{"formula": "M-phase (P21/c) HfO2 (-111) film with 6 layers of metal ions and vacuum on both sides", "case": "bare, doped with 2 Nd for Hf and 1 O vacancy per 44 Å² cell, dopants in the middle layers", "xc": "r²SCAN on r²SCAN+rVV10 geometries", "remark": "not checked against measurements", "solution energy (taking up hexagonal Nd2O3 and giving off monoclinic HfO2) [eV per Nd]": 0.983, "absolute change in vacuum-level offset upon doping [eV]": 0.43}